Simulation summary

With PET-OMat-S (machine-learned potential), we obtain for S substituting for C (site 2 of 2) in Hf2ZrC3 (Immm) (1 in 15) a substitution energy of -1.11 eV. With optB88-vdW, we obtain for a Cl atom occupying an O lattice site (6-fold site) in O6Sr2TiZr (I4/m, no. 87) (1/24 substitution) (remark: doubtful: it includes the strain energy of another functional's geometry) a substitution energy of 3.95 eV. With rev-vdW-DF2, we obtain for a Sb atom occupying a W lattice site in MoS3TeW (P3m1, no. 156) (1/4 substitution) a substitution energy of 4.36 eV. Calculations on a Zn atom occupying a Co lattice site in Co3PtSi4 (R3, no. 146) (1/12 substitution) with DFT (r2SCAN) (remark: doubtful: it includes the strain energy of another functional's geometry) yield a substitution energy of 2.42 eV. With DFT (r2SCAN), we obtain for a Zr atom occupying a Ti lattice site (site 2 of 3) in Al8Ti3W (Amm2, no. 38) (1/9 substitution) a substitution energy of -0.07 eV. Calculations on an In atom occupying a Ti lattice site (site 2 of 2) in hexagonal BaO3Ti (P63/mmc, no. 194) (1/6 substitution) with DFT (PBE) yield a substitution energy of 6.30 eV. Calculations on an O atom occupying a C lattice site in CHf2N (R-3m, no. 166) (1/7 substitution) with DFT (PBEsol) yield a substitution energy of -3.18 eV. With MACE-MPA-0 (machine-learned potential), we obtain for a S atom occupying a N lattice site (site 4 of 4) in α-N4Si3 (1/16 substitution) a substitution energy of 2.47 eV. With DFT (PBE), we obtain for Sn substituting for As in PdAs2 (Pa-3) (1 in 16) a substitution energy of 0.39 eV. With DFT (r2SCAN), we obtain for a Sb atom occupying a Zr lattice site in HfO8TiZr2 (C222, no. 21) (1/6 substitution) a substitution energy of 7.91 eV. With PET-OMat-S (machine-learned potential), we obtain for a Sb atom occupying a Nb lattice site (next to 4 S and 2 Se) in NbSSe3W (Pmm2, no. 25) (1/4 substitution) (remark: doubtful: it includes the strain energy of another functional's geometry) a substitution energy of 4.91 eV. Calculations on C substituting for P in TiPBr (P3m1) (1 in 9) with SevenNet-l3i5 (machine-learned potential) (remark: doubtful: it includes the strain energy of another functional's geometry) yield a substitution energy of 1.89 eV. With DFT (PBE), we obtain for a Ge atom occupying an As lattice site in zinc-blende AsGa (F-43m, no. 216) (1/16 substitution) (remark: doubtful) a substitution energy of 1.07 eV. With DFT (r2SCAN), we obtain for a Sb atom occupying a Ge lattice site (next to 3 Ge and 1 Si) in Ge7Si5 (P1, no. 1) (1/21 substitution) a substitution energy of 1.12 eV. With PET-OMat-S+D3(BJ) (machine-learned potential), we obtain for a Hg atom occupying an Al lattice site in AlCu2GaS4 (I-4, no. 82) (1/4 substitution) a substitution energy of 2.65 eV. Calculations on a Sb atom occupying a Si lattice site in InPt5Si (P4/mmm, no. 123) (1/4 substitution) with DFT (LDA) yield a substitution energy of 1.87 eV.